r2SCAN+rVV10 run on adsorbed SiH2I2 on bare Rh(111), coverage 1.01 per nm², reacted: split into SiH (on Rh), H (on Rh) and 2 × I (on Rh), 1 Si-H and 2 I-Si bonds opened finished: shortest bond from adsorbate I to surface Rh = 2.64 Å, shortest bond from adsorbate Si to surface Rh = 2.27 Å, shortest bond from adsorbate H to surface Rh = 1.78 Å